Q: What does B3LYP-D4/C-PCM with 12 explicit outer waters give for [Ir(C2O4)(H2O)4]⁺(aq) (octahedral, singlet, ligand bound by 2 carboxyl O; ligand, in any protonation state: oxalate)?
A: The mean bond length from Ir to the ligand's carboxyl O is 2.037 Å, the mean bond length from Ir to water is 2.071 Å, the number of hydrogen bonds donated to the outer waters is 8 and the number of hydrogen bonds accepted from the outer waters is 5.